We ran a learned potential, harmonic, on a structure that the potential relaxed and DFT didn't on CsHg₂I₅ (space group P2₁/m) and found that its lowest optical phonon at Γ (negative if imaginary) by a learned potential is -11 cm⁻¹, its highest phonon at Γ without the LO shift by a learned potential is 210 cm⁻¹, its lowest phonon among the waves that double the cell (negative if imaginary) by a learned potential is -12 cm⁻¹, its most imaginary phonon (negative, or 0 if there is none) by a learned potential is -12 cm⁻¹ and its top of the phonon spectrum by a learned potential is 216 cm⁻¹.
We ran r2SCAN+U on NdCu3Ga4O12 (space group Im-3) (remark: 4f levels left out) and found that its computed height of the onset of absorption above the band gap is 0.04 eV, its birefringence at 589 nm is 0.000 and its refractive index at 589 nm is 2.99.
We ran r2SCANh on LuCuS₂ (space group P3m1) and found that its net moment is 0.0 μB per atom.
We ran r2SCAN+rVV10 on CuAlSiSe4 (space group I-4) and found that its lattice thermal conductivity in its best direction at 300 K by the Boltzmann equation in r2SCAN is 8.07 W/(m K).